DFT results

Formula & Symmetry & Functional & Result \\
\hline
GaMg₄Pb & #123 & GGA-PBEsol & single-crystal elastic constant C33 71.34 GPa; single-crystal elastic constant C44 26.29 GPa; Poisson's ratio νH in the Hill approximation 0.256; longitudinal acoustic velocity (polycrystalline average) 4.158 km s⁻¹; aggregate shear-wave velocity VS 2.380 km s⁻¹; ΘD (elastic) 271.6 K \\
F₆RaSn & #148 & GGA-PBEsol & single-crystal elastic constant C33 96.89 GPa; single-crystal elastic constant C44 14.70 GPa; longitudinal acoustic velocity (polycrystalline average) 3.167 km s⁻¹; aggregate shear-wave velocity VS 1.883 km s⁻¹; ΘD (elastic) 249.2 K \\
Co₉NbTa₂ & #166 & GGA-PBEsol & single-crystal elastic constant C33 510.5 GPa; single-crystal elastic constant C44 124.5 GPa; Poisson's ratio νH in the Hill approximation 0.280; longitudinal acoustic velocity (polycrystalline average) 6.233 km s⁻¹; aggregate shear-wave velocity VS 3.443 km s⁻¹; ΘD (elastic) 505.4 K \\
Zr4Ru & I4/m & GGA-PBEsol & single-crystal elastic constant C33 211.0 GPa; single-crystal elastic constant C44 49.17 GPa; Poisson's ratio νH in the Hill approximation 0.320; longitudinal acoustic velocity (polycrystalline average) 4.877 km s⁻¹; aggregate shear-wave velocity VS 2.507 km s⁻¹; ΘD (elastic) 308.3 K \\
AgO₄VZn & #82 & GGA-PBEsol & single-crystal elastic constant C33 85.32 GPa; single-crystal elastic constant C44 18.78 GPa; Poisson's ratio νH in the Hill approximation 0.388; longitudinal acoustic velocity (polycrystalline average) 4.302 km s⁻¹; aggregate shear-wave velocity VS 1.840 km s⁻¹; ΘD (elastic) 251.3 K \\
BiO₆Ru₂ & #162 & GGA-PBEsol & single-crystal elastic constant C33 133.2 GPa; single-crystal elastic constant C44 72.77 GPa; Poisson's ratio νH in the Hill approximation 0.325; longitudinal acoustic velocity (polycrystalline average) 5.320 km s⁻¹; aggregate shear-wave velocity VS 2.710 km s⁻¹; ΘD (elastic) 389.9 K \\
Bi₃SSc₅ & #193 & GGA-PBEsol & single-crystal elastic constant C33 126.1 GPa; single-crystal elastic constant C44 40.79 GPa; Poisson's ratio νH in the Hill approximation 0.256 \\
Bi₂Ti₄V & #140 & r²SCAN & single-crystal elastic constant C33 137.3 GPa; single-crystal elastic constant C44 34.27 GPa; Poisson's ratio νH in the Hill approximation 0.247; longitudinal acoustic velocity (polycrystalline average) 4.100 km s⁻¹; aggregate shear-wave velocity VS 2.377 km s⁻¹; ΘD (elastic) 286.9 K \\
Al₂La₂Se & #166 & GGA-PBEsol & single-crystal elastic constant C33 85.11 GPa; single-crystal elastic constant C44 57.41 GPa; Poisson's ratio νH in the Hill approximation 0.230; longitudinal acoustic velocity (polycrystalline average) 4.949 km s⁻¹; aggregate shear-wave velocity VS 2.932 km s⁻¹; ΘD (elastic) 327.2 K \\
AgCl₆CoRb₂ & #164 & WC & single-crystal elastic constant C33 32.97 GPa; single-crystal elastic constant C44 1.67 GPa; Poisson's ratio νH in the Hill approximation 0.306 \\
BaSr₄Zn & #123 & GGA-PBEsol & single-crystal elastic constant C33 18.93 GPa; single-crystal elastic constant C44 11.57 GPa; Poisson's ratio νH in the Hill approximation 0.255; longitudinal acoustic velocity (polycrystalline average) 2.698 km s⁻¹; aggregate shear-wave velocity VS 1.548 km s⁻¹; ΘD (elastic) 144.6 K \\
Pd₈Rh & #139 & GGA-PBEsol & single-crystal elastic constant C33 265.1 GPa; single-crystal elastic constant C44 86.57 GPa; Poisson's ratio νH in the Hill approximation 0.366; longitudinal acoustic velocity (polycrystalline average) 4.938 km s⁻¹; aggregate shear-wave velocity VS 2.268 km s⁻¹; ΘD (elastic) 312.5 K \\
Ge₃WZr₄ & #140 & GGA-PBEsol & single-crystal elastic constant C33 300.7 GPa; single-crystal elastic constant C44 50.94 GPa; highest Γ-point phonon frequency of the simulation cell 271.3 1/cm; Poisson's ratio νH in the Hill approximation 0.284; longitudinal acoustic velocity (polycrystalline average) 5.447 km s⁻¹; aggregate shear-wave velocity VS 2.991 km s⁻¹ \\
NbTi2SiC4 & P3m1 & GGA-PBEsol & single-crystal elastic constant C33 314.4 GPa; single-crystal elastic constant C44 44.79 GPa; Poisson's ratio νH in the Hill approximation 0.343; longitudinal acoustic velocity (polycrystalline average) 7.846 km s⁻¹; aggregate shear-wave velocity VS 3.833 km s⁻¹; ΘD (elastic) 553.3 K \\
Co₃GaSc₂ & #194 & GGA-PBEsol & single-crystal elastic constant C33 268.8 GPa; single-crystal elastic constant C44 43.12 GPa; Poisson's ratio νH in the Hill approximation 0.319; longitudinal acoustic velocity (polycrystalline average) 5.948 km s⁻¹; aggregate shear-wave velocity VS 3.065 km s⁻¹; ΘD (elastic) 428.2 K \\
CoTi2Ge2 & P4/mbm & GGA-PBEsol & single-crystal elastic constant C33 250.1 GPa; single-crystal elastic constant C44 115.0 GPa; Poisson's ratio νH in the Hill approximation 0.245; longitudinal acoustic velocity (polycrystalline average) 6.554 km s⁻¹; aggregate shear-wave velocity VS 3.809 km s⁻¹; ΘD (elastic) 517.8 K \\
CaMg2CdTe4 & I4/mmm & r²SCAN & single-crystal elastic constant C33 93.23 GPa; single-crystal elastic constant C44 26.70 GPa; Poisson's ratio νH in the Hill approximation 0.255; longitudinal acoustic velocity (polycrystalline average) 4.058 km s⁻¹; aggregate shear-wave velocity VS 2.327 km s⁻¹; ΘD (elastic) 251.8 K \\
CaLa₄Y & #123 & GGA-PBEsol & single-crystal elastic constant C33 41.13 GPa; single-crystal elastic constant C44 21.27 GPa; Poisson's ratio νH in the Hill approximation 0.244; longitudinal acoustic velocity (polycrystalline average) 3.014 km s⁻¹; aggregate shear-wave velocity VS 1.753 km s⁻¹; ΘD (elastic) 177.7 K \\
AgAl₂LiS₄ & #82 & GGA-PBEsol & single-crystal elastic constant C33 74.45 GPa; single-crystal elastic constant C44 30.78 GPa; Poisson's ratio νH in the Hill approximation 0.334; longitudinal acoustic velocity (polycrystalline average) 5.362 km s⁻¹; aggregate shear-wave velocity VS 2.678 km s⁻¹; ΘD (elastic) 329.0 K \\
Hf₂NbSb & #123 & HSE & single-crystal elastic constant C33 262.8 GPa; single-crystal elastic constant C44 76.50 GPa; Poisson's ratio νH in the Hill approximation 0.263 \\
Ti3Bi & I4/mcm & GGA-PBEsol & single-crystal elastic constant C33 188.6 GPa; single-crystal elastic constant C44 28.42 GPa; Poisson's ratio νH in the Hill approximation 0.298; longitudinal acoustic velocity (polycrystalline average) 4.648 km s⁻¹; aggregate shear-wave velocity VS 2.493 km s⁻¹; ΘD (elastic) 312.8 K \\
Ba2Sr2Se3Te & I4/mmm & GGA-PBEsol & single-crystal elastic constant C33 98.12 GPa; single-crystal elastic constant C44 16.19 GPa; highest Γ-point phonon frequency of the simulation cell 151.2 1/cm; energy of mixing ΔE_mix (reference states: Ba₄Se₃Te and Sr₄Se₃Te, both in space group I4/mmm) 36.47 meV/atom; Poisson's ratio νH in the Hill approximation 0.253; longitudinal acoustic velocity (polycrystalline average) 3.809 km s⁻¹ \\
AgAu₂RhSc₄ & #166 & GGA-PBEsol & single-crystal elastic constant C33 183.8 GPa; single-crystal elastic constant C44 22.70 GPa; Poisson's ratio νH in the Hill approximation 0.377; longitudinal acoustic velocity (polycrystalline average) 4.232 km s⁻¹; aggregate shear-wave velocity VS 1.884 km s⁻¹; ΘD (elastic) 240.1 K \\
NiPt₂Y₃ & #123 & GGA-PBEsol & single-crystal elastic constant C33 173.8 GPa; single-crystal elastic constant C44 39.46 GPa; Poisson's ratio νH in the Hill approximation 0.335 \\